Computed values

GeIrSe (space group #61) by r2SCAN+rVV10 -> ΔH_f -0.5 eV/atom
ScTa3O6 (space group #148) by r2SCAN -> ΔH_f -2.9 eV/atom
Be2GeSiN4 (space group #4) by HSE06 -> calculated bandgap energy 6.1 eV
Ca3Mg5Zn10 (space group #9) by r2SCAN -> shear modulus of elasticity 40 GPa, elastic modulus (E) 96 GPa
SrSe2 (space group P63/mmc) by r2SCAN -> hole effective mass in the heaviest direction 2.99 m₀, VB1–VB2 splitting at the VBM 0.00 eV, minimum VB1–VB2 splitting over states near the VBM 0.00 eV, splitting between the spin-up and spin-down valence band maxima 0.00 eV
La4Nb4W5O27 (space group #123) by r2SCAN -> bulk modulus B_0 214 GPa
ZnAl3As3S (space group Pmn21) by HSEsol -> calculated bandgap energy 2.3 eV
Al4(P2S6)3 (space group #5) by r2SCAN+rVV10 -> LTC in the direction of easiest heat flow at 300 K from the phonon Boltzmann equation at the r2SCAN level 7.92 W/mK
K3TaNb2B6O18 (space group #31) by HSE06, on the structure from r2SCAN -> electronic contribution to the relative permittivity at the HSE06 level 2.97
Co3Si4O10Cl2 (space group #2) by r2SCAN+U+rVV10 (remark: the magnetic order is undecided) -> net magnetic moment μ 0.5 Bohr magnetons per atom
BaLaSbSe (space group #160), (11-20) face by r2SCAN -> specific surface energy 0.7 J m⁻²
Na2NiSi17 (space group #74) by HSE06 -> ΔH_f 0.0 eV/atom
CuP2 (space group P21/c) by r2SCAN -> shear modulus of elasticity 59 GPa
Si2OS3 (space group #5) by r2SCAN+D4 -> net magnetic moment μ 0.0 Bohr magnetons per atom
YAlSi (space group #194) by r2SCAN -> bulk modulus B_0 89 GPa
PdAu3Be4 (space group R3) by phonons alone in r2SCAN, at 300 K -> r2SCAN electron mean free path at 300 K 6.8 nm